Simulation summary

* Sr₃Ge₂Si₂ (#12): r²SCAN interband ε2 (0.5 eV) 14, interband ε2 (0.75 eV) 21, interband ε2 (1 eV) 17, interband ε2 (1.25 eV) 12, interband ε2 (1.5 eV) 14, interband ε2 (2 eV) 11
* ZrTiMoCu (#216): r²SCAN interband ε2 (0.5 eV) 55, interband ε2 (0.75 eV) 73, interband ε2 (1 eV) 57, interband ε2 (1.25 eV) 50, interband ε2 (1.5 eV) 35, interband ε2 (2 eV) 26
* ordered Sc₂CTe₀.₅S₀.₅ (#187): r²SCAN interband ε2 (0.5 eV) 6.7, interband ε2 (0.75 eV) 8.5, interband ε2 (1 eV) 9.5, interband ε2 (1.25 eV) 6.4, interband ε2 (1.5 eV) 3.4, interband ε2 (2 eV) 7.9
* Ru₂AuZn₉ (#123): r²SCAN interband ε2 (3 eV) 13, interband ε2 (5 eV) 7.9
* Fr2In3 (I4/mmm): r²SCAN interband ε2 (0.5 eV) 3.6, interband ε2 (0.75 eV) 11, interband ε2 (1 eV) 12, interband ε2 (1.25 eV) 20, interband ε2 (1.5 eV) 31, interband ε2 (2 eV) 21
* K₃CeSn₂Se₆ (#12): r2SCAN+rVV10 interband ε2 (0.5 eV) 1.6, interband ε2 (0.75 eV) 9.8, interband ε2 (1 eV) 8.1, interband ε2 (1.25 eV) 1.5, interband ε2 (1.5 eV) 1.1, interband ε2 (2 eV) 2.6
* Ca2Pd3CuSi4 (P-4m2): r²SCAN interband ε2 (0.5 eV) 69, interband ε2 (0.75 eV) 46, interband ε2 (1 eV) 30, interband ε2 (1.25 eV) 24, interband ε2 (1.5 eV) 16, interband ε2 (2 eV) 10
* Ba2Mg6ZnIn (R-3m): r²SCAN interband ε2 (0.5 eV) 31, interband ε2 (0.75 eV) 49, interband ε2 (1 eV) 46, interband ε2 (1.25 eV) 36, interband ε2 (1.5 eV) 32, interband ε2 (2 eV) 22
* LaMg₅Sb₄ (#164): r2SCAN+rVV10 interband ε2 (3 eV) 13, interband ε2 (5 eV) 8.8
* HfZrNiRh (#216): r²SCAN interband ε2 (0.5 eV) 91, interband ε2 (0.75 eV) 32, interband ε2 (1 eV) 20, interband ε2 (1.25 eV) 14, interband ε2 (1.5 eV) 14, interband ε2 (2 eV) 8.1
* CeNi₅B₂ (#71): r²SCAN interband ε2 (0.5 eV) 59, interband ε2 (0.75 eV) 46, interband ε2 (1 eV) 53, interband ε2 (1.25 eV) 46, interband ε2 (1.5 eV) 38, interband ε2 (2 eV) 30
* Mg3Ag2Bi (P4/mmm): r²SCAN interband ε2 (0.5 eV) 109, interband ε2 (0.75 eV) 89, interband ε2 (1 eV) 52, interband ε2 (1.25 eV) 42, interband ε2 (1.5 eV) 31, interband ε2 (2 eV) 16
* Sc2PdPt (Fm-3m): r²SCAN interband ε2 (3 eV) 3.5, interband ε2 (5 eV) 17
* MgCuAu4Zn2 (R-3m): r²SCAN interband ε2 (0.5 eV) 81, interband ε2 (0.75 eV) 42, interband ε2 (1 eV) 20, interband ε2 (1.25 eV) 14, interband ε2 (1.5 eV) 12, interband ε2 (2 eV) 7.9
* Pd₉PtBi₂ (#123): r²SCAN interband ε2 (3 eV) 12, interband ε2 (5 eV) 5.9
* VIr₄Ga₃ (#139): r²SCAN interband ε2 (0.5 eV) 66, interband ε2 (0.75 eV) 51, interband ε2 (1 eV) 33, interband ε2 (1.25 eV) 30, interband ε2 (1.5 eV) 37, interband ε2 (2 eV) 33
* Y₂TiMnSi₂ (#115): r²SCAN interband ε2 (0.5 eV) 25, interband ε2 (0.75 eV) 27, interband ε2 (1 eV) 19, interband ε2 (1.25 eV) 20, interband ε2 (1.5 eV) 18, interband ε2 (2 eV) 15
* Ti₄MnCo₃ (#123): r²SCAN interband ε2 (3 eV) 28, interband ε2 (5 eV) 9.8
* Mg₃Cu₇Si₄ (#12): r²SCAN interband ε2 (0.5 eV) 52, interband ε2 (0.75 eV) 41, interband ε2 (1 eV) 33, interband ε2 (1.25 eV) 30, interband ε2 (1.5 eV) 27, interband ε2 (2 eV) 21
* BaPdPtGa3 (Cmcm): r²SCAN interband ε2 (0.5 eV) 57, interband ε2 (0.75 eV) 40, interband ε2 (1 eV) 27, interband ε2 (1.25 eV) 24, interband ε2 (1.5 eV) 21, interband ε2 (2 eV) 18
* CaPt2AlSi (I-4m2): r²SCAN interband ε2 (0.5 eV) 72, interband ε2 (0.75 eV) 50, interband ε2 (1 eV) 21, interband ε2 (1.25 eV) 27, interband ε2 (1.5 eV) 30, interband ε2 (2 eV) 13
* TaMoGaC (#164): r²SCAN interband ε2 (0.5 eV) 47, interband ε2 (0.75 eV) 33, interband ε2 (1 eV) 27, interband ε2 (1.25 eV) 33, interband ε2 (1.5 eV) 25, interband ε2 (2 eV) 15
* Ca3Ag2 (P4/mbm): r²SCAN interband ε2 (3 eV) 2.4, interband ε2 (5 eV) 2.7
* TiV5W4 (P4/mmm): r²SCAN interband ε2 (0.5 eV) 112, interband ε2 (0.75 eV) 60, interband ε2 (1 eV) 44, interband ε2 (1.25 eV) 28, interband ε2 (1.5 eV) 22, interband ε2 (2 eV) 22